First-principles data

Crystal & Space group & System & Theory & Remark & Result \\
\hline
ordered SnTe$_{0.5}$S$_{0.5}$ & R$\bar{3}$m, #166 & Mössbauer signal from 119Sn nuclei & r²SCAN+rVV10 & - & Sn-site V$_{zz}$ -0.40 ×10²¹ V/m² \\
I-42d CdSnP2(100) on I-42d MgSiAs2(001) & - & - & r²SCAN+rVV10 with dielectric-dependent hybrid r²SCAN band edges & not checked against measurements & valence-band edge of CdSnP$_2$ above that of MgSiAs$_2$ 0.10 eV \\
film of Bi$_2$S$_3$(100) on GdGaO$_3$(001) & - & - & r²SCAN+rVV10 with HSE06 band edges & 4f levels left out & conduction-band edge of Bi$_2$S$_3$ above that of GdGaO$_3$ -2.98 eV \\
Mg-Au-Zn compound MgAu$_6$Zn$_{12}$ & R$\bar{3}$, #148 & Mössbauer signal from 197Au nuclei & r2SCAN meta-GGA & - & quadrupole splitting (QS) at the Au site 1.36 mm/s; Au-site V$_{zz}$ 12.1 ×10²¹ V/m²; Au quadrupolar asymmetry parameter η$_Q$ 0.60 \\
Ru-Rh-Pt compound RuRh$_6$Pt & P4/mmm, #123 & - & r2SCAN meta-GGA & - & Pt-site V$_{zz}$ 1.67 ×10²¹ V/m²; Pt quadrupolar asymmetry parameter η$_Q$ 0.00 \\
La$_7$Ni$_2$S$_2$ (lanthanum nickel sulfide) & Imm2, #44 & - & r2SCAN meta-GGA & - & magnetic moment 0.0 μ_B/atom \\
non-crystalline Al$_{50}$N$_{50}$ & - & Co$_{Al}$ defect, arithmetic mean over sites & r2SCAN meta-GGA & the same calculation in HSE06 failed its lab check in oxides; a learned potential made the glass & (1-/0) charge transition level above the VBM 1.02 eV; (2-/1-) charge transition level above the VBM 2.84 eV \\
VCu3Au4 & Pmma & - & r2SCAN meta-GGA & - & V quadrupolar asymmetry parameter η$_Q$ 0.35 \\